Computed values

Calculations on K₂LiLaBr₆ in P2₁/c, no. 14 with r2SCAN+rVV10 yield a mean Bader charge (K) of 0.85 e, a mean Bader charge (Li) of 0.92 e, a mean Bader charge (La) of 2.00 e and a mean Bader charge (Br) of -0.77 e.
With DFT (r2SCAN), we obtain for YZrAu₄ in P4/mmm, no. 123 a mean Bader charge (Y) of 1.80 e, a mean Bader charge (Zr) of 1.83 e and a mean Bader charge (Au) of -0.91 e.
With DFT (r2SCAN), we obtain for SrRu₂Sn₂B in P4/mmm, no. 123 a mean Bader charge (Sr) of 1.35 e, a mean Bader charge (Ru) of -0.47 e, a mean Bader charge (Sn) of -0.07 e and a mean Bader charge (B) of -0.27 e.
Calculations on K₂Li₂NpSe₄ in C2/m, no. 12 with r2SCAN+rVV10 yield a mean Bader charge (K) of 0.81 e, a mean Bader charge (Li) of 0.87 e, a mean Bader charge (Np) of 1.90 e and a mean Bader charge (Se) of -1.32 e.
Calculations on La₂NiSnO₆ in R3̄, no. 148 with r2SCAN+U yield a mean Bader charge (La) of 2.15 e, a mean Bader charge (Ni) of 1.34 e, a mean Bader charge (Sn) of 2.52 e and a mean Bader charge (O) of -1.36 e.
With DFT (r2SCAN), we obtain for Cu₃AsO₄ in I4̄2m, no. 121 a mean Bader charge (Cu) of 0.74 e, a mean Bader charge (As) of 2.65 e and a mean Bader charge (O) of -1.22 e.
Calculations on C6H14ClGdN10O7 in P-1 with r2SCAN+rVV10 yield a mean Bader charge (Gd) of 2.31 e, a mean Bader charge (C) of 1.25 e, a mean Bader charge (O) of -1.27 e, a mean Bader charge (N) of -0.63 e, a mean Bader charge (H) of 0.44 e and a mean Bader charge (Cl) of -0.76 e.
With DFT (r2SCAN), we obtain for ScNi₆Zn₆ in Immm, no. 71 a mean Bader charge (Sc) of 1.63 e, a mean Bader charge (Ni) of -0.37 e and a mean Bader charge (Zn) of 0.10 e.
Calculations on Y₃Ag₂Ga₃ in Cmcm, no. 63 with DFT (r2SCAN) yield a mean Bader charge (Y) of 1.64 e, a mean Bader charge (Ag) of -1.06 e and a mean Bader charge (Ga) of -0.93 e.
Calculations on ZrTi5Ru6 in Immm with DFT (r2SCAN) yield a mean Bader charge (Zr) of 1.54 e, a mean Bader charge (Ti) of 1.45 e and a mean Bader charge (Ru) of -1.46 e.
Calculations on HfCu₆Ga₆ in Immm, no. 71 with DFT (r2SCAN) yield a mean Bader charge (Hf) of 1.49 e, a mean Bader charge (Cu) of -0.23 e and a mean Bader charge (Ga) of -0.02 e.
With DFT (r2SCAN), we obtain for Nb₂Ni₂Pt in P4/mbm, no. 127 a mean Bader charge (Nb) of 1.39 e, a mean Bader charge (Ni) of -0.79 e and a mean Bader charge (Pt) of -1.20 e.